Calculated properties

Compound	Case	Functional	Remark	Result
H-terminated Si(100)-(2×1) (one H per dimer atom)	etch step (*O)2(*SiH)SiF + HF(g) + H2O(g) → (*O)(*SiH)SiF2 + *OH + H2O(g) (HF breaking the Si-O back bond, with H2O as the proton's relay; O inserted in two of its back bonds), A_cell = 1.18 nm²	HSE06-D3(BJ)//r2SCAN+rVV10	its k-points omit Γ, so the gap may be too wide	calculated gap of the thin slab with its surface states (before the step) 2.24 eV; highest occupied level of the slab (before the step, relative to vacuum) -5.83 eV; lowest unoccupied level of the slab (before the step, relative to vacuum) -3.59 eV; calculated gap of the thin slab with its surface states (after the step, with any gaseous product gone) 2.28 eV; highest occupied level of the slab (after the step, with any gaseous product gone, relative to vacuum) -5.73 eV; lowest unoccupied level of the slab (after the step, with any gaseous product gone, relative to vacuum) -3.45 eV
α-cristobalite SiO2(101) with 4.9 Si-H per nm²	etch step (*O)3SiH + HCl(g) → (*O)3SiCl + H2(g) (HCl replacing H), A_cell = 1.63 nm²	HSE06-D3(BJ)//r2SCAN+rVV10	-	calculated gap of the thin slab with its surface states (before the step) 8.43 eV; highest occupied level of the slab (before the step, relative to vacuum) -8.94 eV; lowest unoccupied level of the slab (before the step, relative to vacuum) -0.51 eV; calculated gap of the thin slab with its surface states (at the transition state) 6.73 eV; calculated gap of the thin slab with its surface states (after the step, with any gaseous product gone) 8.40 eV; highest occupied level of the slab (after the step, with any gaseous product gone, relative to vacuum) -9.02 eV